First-principles data

r2SCAN molecular dynamics run on InGaZnO4 (IGZO), recoiling O atom, layered, Ga/Zn-ordered structure, axes b < a < c, bonded to 3 In and 1 Zn, 182-atom cell at 0 K, kicked along [0.54 -0.85 1], 38° from pointing at a bonded neighbour, on a line that passes 0.7 Å from the O atom 4.7 Å ahead (remark: this method missed its lab check in oxides; may be off, as a trajectory didn't conserve energy well) finished: threshold displacement energy for any permanent damage = 18.0 eV, TDE for Frenkel pair production (PKA or any other atom) = 18.0 eV
r2SCAN molecular dynamics run on Si2N2O (disilicon dinitride oxide), recoiling Si atom, sinoite structure with axes ordered c < b < a, struck atom with 3 N and 1 O neighbours, 200-atom supercell at 0 K, kicked along [-1 -0.34 0.94], 36° from pointing at a bonded neighbour, on a path that misses the N atom 3.8 Å ahead by 0.9 Å (remark: this method missed its lab check in oxides) finished: threshold displacement energy for any permanent damage = 31.1 eV, TDE for Frenkel pair production (PKA or any other atom) = 31.1 eV
r2SCAN molecular dynamics run on GaP (gallium phosphide) [No. 216], recoiling P atom, T = 0 K, N = 144 atoms, CN = 4 (Ga), PKA direction [0.75 0.4 1], 54° off the PKA→Ga bond vector, impact parameter b = 1.3 Å to P 3.6 Å ahead (remark: not checked against measurements; the damage lies in a narrow window, as a stronger kick left none) finished: threshold displacement energy for any permanent damage = 13.7 eV, TDE for Frenkel pair production (PKA or any other atom) = 18.0 eV